formula; space group; system; theory; remark; substitutional energy [eV]
PaN; Fm-3m; substitutional Y impurity at the Pa site, site fraction 1/27; r2SCAN; -; -0.28
Ti3Co2NiSi3; Amm2; substitutional Hf impurity at the Ti site (15-fold site), site fraction 1/12; r2SCAN; -; 0.14
HfTiSi2; P21/m; Sb substituting for Si (next to 4 Hf, 2 Si and 3 Ti), 1 in 16; PET-OMAD-S (machine-learned potential); -; 2.01
InGaAl2P4; Pm; substitutional Pb impurity at the In site, site fraction 1/4; PBE; doubtful; 1.62
zinc-blende InBi; -; substitutional Pb impurity at the In site, site fraction 1/16; PET-OMat-S (machine-learned potential); -; 0.35
Fe4CoPtNi2; P4/mmm; substitutional Ga impurity at the Ni site (next to 8 Fe and 4 Pt), site fraction 1/8; PBE; doubtful: it includes the strain energy of another functional's geometry; -0.43
WMoO2S2; P-6m2; In substituting for Mo, under -1% of biaxial strain in the (0001) plane (on the ordered crystal's own axes), 1 in 4; PBE+D3(BJ); -; 4.17
ordered HfTe1.5S1.5; -; substitutional I impurity at the Te site (site 3 of 3) in a sheet, in-plane biaxial strain ε = +1%, substitution fraction 1/12; r2SCAN; doubtful: it includes the strain energy of another functional's geometry; -0.01
YScIn2N4; Pmmm; Mg substituting for Y, 1 in 4; MACE-MPA-0 (machine-learned potential); -; 2.07
Ge3Sb2Se6; Cm; substitutional Si impurity at the Sb site (site 1 of 2), site fraction 1/6; rVV10; -; 0.14
TaNbCN; R3m; substitutional Sb impurity at the Nb site, site fraction 1/7; PBE; -; 5.71
C; I4_1/amd; substitutional O dopant, biaxial ε∥ = -1% on (001), doping level 1/32; PBEsol; doubtful; 5.35